Calculated properties

With DFT-r2SCAN, we obtain for Zn4GaAl (space group Pmmm) an optical dielectric constant (real part, 633 nm) of -25 and an imaginary part of the dielectric constant at a wavelength of 633 nm of 17.

Calculations on tetragonal AlPd₄Sr₂Ge₃ (space group P-4m2) with DFT-r2SCAN yield an optical dielectric constant (real part, 633 nm) of -12 and an imaginary part of the dielectric constant at a wavelength of 633 nm of 13.

With DFT-r2SCAN, we obtain for monoclinic TaZr₅C₆ (space group C2/m) an optical dielectric constant (real part, 633 nm) of 6.9 and an imaginary part of the dielectric constant at a wavelength of 633 nm of 14.

Calculations on orthorhombic W₅Ti (space group Cmmm) with DFT-r2SCAN yield an optical dielectric constant (real part, 633 nm) of -1.2 and an imaginary part of the dielectric constant at a wavelength of 633 nm of 24.

Calculations on rhombohedral AuPt₂B (space group R-3m) with DFT-r2SCAN yield an optical dielectric constant (real part, 633 nm) of -2.4 and an imaginary part of the dielectric constant at a wavelength of 633 nm of 24.

Calculations on monoclinic IrMg₂Si₂ (space group C2/m) with DFT-r2SCAN yield an optical dielectric constant (real part, 633 nm) of 4.2 and an imaginary part of the dielectric constant at a wavelength of 633 nm of 16.

With DFT-r2SCAN, we obtain for Sc2Zn2Ge3 (space group C2/m) an optical dielectric constant (real part, 633 nm) of 2.9 and an imaginary part of the dielectric constant at a wavelength of 633 nm of 21.

With DFT-r2SCAN, we obtain for rhombohedral Al₄Pd₂IrSr (space group R-3m) an optical dielectric constant (real part, 633 nm) of -6.9 and an imaginary part of the dielectric constant at a wavelength of 633 nm of 13.

With DFT-r2SCAN, we obtain for PuNi (space group Cmcm) an optical dielectric constant (real part, 633 nm) of -1.1 and an imaginary part of the dielectric constant at a wavelength of 633 nm of 24.

Calculations on monoclinic Al₃InPt₂Sc₂ (space group Cm) with DFT-r2SCAN yield an optical dielectric constant (real part, 633 nm) of -2.1 and an imaginary part of the dielectric constant at a wavelength of 633 nm of 19.

Calculations on cubic FeCrNb₂ (space group Fm-3m) with DFT-r2SCAN yield an optical dielectric constant (real part, 633 nm) of -7.6 and an imaginary part of the dielectric constant at a wavelength of 633 nm of 44.

Calculations on rhombohedral AgLaO₃ (space group R-3c) with DFT-r2SCAN yield an optical dielectric constant (real part, 633 nm) of -0.90 and an imaginary part of the dielectric constant at a wavelength of 633 nm of 3.5.

Calculations on tetragonal ZnZrMg₂ (space group P4mm) with DFT-r2SCAN yield an optical dielectric constant (real part, 633 nm) of 1.9 and an imaginary part of the dielectric constant at a wavelength of 633 nm of 26.

With DFT-r2SCAN, we obtain for monoclinic W₂Y₂Ge₂C (space group C2/m) an optical dielectric constant (real part, 633 nm) of 6.1 and an imaginary part of the dielectric constant at a wavelength of 633 nm of 16.

Calculations on hexagonal Ga₂Pt₄ZrSc (space group P-6m2) with DFT-r2SCAN yield an optical dielectric constant (real part, 633 nm) of 3.8 and an imaginary part of the dielectric constant at a wavelength of 633 nm of 13.

With DFT-r2SCAN, we obtain for tetragonal InCd₂Hf (space group P4/mmm) an optical dielectric constant (real part, 633 nm) of 4.6 and an imaginary part of the dielectric constant at a wavelength of 633 nm of 27.

With DFT-r2SCAN, we obtain for ε-InNi (space group P6/mmm) an optical dielectric constant (real part, 633 nm) of -5.2 and an imaginary part of the dielectric constant at a wavelength of 633 nm of 15.

With DFT-r2SCAN, we obtain for rhombohedral Zr₂S₃ (space group R-3) an optical dielectric constant (real part, 633 nm) of -0.99 and an imaginary part of the dielectric constant at a wavelength of 633 nm of 4.6.

Calculations on orthorhombic Ni₃Ca₂Si₅ (space group Ibam) with DFT-r2SCAN yield an optical dielectric constant (real part, 633 nm) of -2.8 and an imaginary part of the dielectric constant at a wavelength of 633 nm of 12.

Calculations on orthorhombic BiHf (space group Cmcm) with DFT-r2SCAN yield an optical dielectric constant (real part, 633 nm) of 7.5 and an imaginary part of the dielectric constant at a wavelength of 633 nm of 23.

Calculations on TiPd4Zn3 (space group I4/mmm) with DFT-r2SCAN yield an optical dielectric constant (real part, 633 nm) of 6.6 and an imaginary part of the dielectric constant at a wavelength of 633 nm of 35.

Calculations on tetragonal AlZn₃Au₄Sr₂ (space group P-4m2) with DFT-r2SCAN yield an optical dielectric constant (real part, 633 nm) of -15 and an imaginary part of the dielectric constant at a wavelength of 633 nm of 17.

With DFT-r2SCAN, we obtain for tetragonal RuNb₆Ta (space group I4/mmm) an optical dielectric constant (real part, 633 nm) of -7.0 and an imaginary part of the dielectric constant at a wavelength of 633 nm of 30.

With DFT-r2SCAN, we obtain for YAg3Zn2 (space group P63/mmc) an optical dielectric constant (real part, 633 nm) of -15 and an imaginary part of the dielectric constant at a wavelength of 633 nm of 10.

With DFT-r2SCAN, we obtain for orthorhombic InCa₄GeN₂ (space group Amm2) an optical dielectric constant (real part, 633 nm) of 4.4 and an imaginary part of the dielectric constant at a wavelength of 633 nm of 6.9.

Calculations on Ca2MgZn (space group P4/mmm) with DFT-r2SCAN yield an optical dielectric constant (real part, 633 nm) of -3.5 and an imaginary part of the dielectric constant at a wavelength of 633 nm of 10.

Calculations on tetragonal Bi₃La₂Ca₄O₂ (space group I4/mmm) with r2SCAN+rVV10 yield an optical dielectric constant (real part, 633 nm) of 12 and an imaginary part of the dielectric constant at a wavelength of 633 nm of 3.1.

Calculations on Nb12WSn3 (space group Pmmm) with DFT-r2SCAN yield an optical dielectric constant (real part, 633 nm) of -5.0 and an imaginary part of the dielectric constant at a wavelength of 633 nm of 28.

Calculations on tetragonal Ga₃InAg₄Ba₂ (space group P-4m2) with DFT-r2SCAN yield an optical dielectric constant (real part, 633 nm) of -11 and an imaginary part of the dielectric constant at a wavelength of 633 nm of 15.

With DFT-r2SCAN, we obtain for ScMgAgSn (space group Pmmm) an optical dielectric constant (real part, 633 nm) of 1.2 and an imaginary part of the dielectric constant at a wavelength of 633 nm of 19.

Calculations on tetragonal Rh₂La₃B₂N₃ (space group I4/mmm) with DFT-r2SCAN yield an optical dielectric constant (real part, 633 nm) of 11 and an imaginary part of the dielectric constant at a wavelength of 633 nm of 8.7.

Calculations on hexagonal Ga₆In₂Mg (space group P6/mmm) with DFT-r2SCAN yield an optical dielectric constant (real part, 633 nm) of -17 and an imaginary part of the dielectric constant at a wavelength of 633 nm of 38.